First-principles data

Compound; Symmetry; Functional; Theoretical E_g^dir [eV]; Crystal density [g/cm3]
CsLi3TiS4; R3m; HSEsol; 4.19; 2.33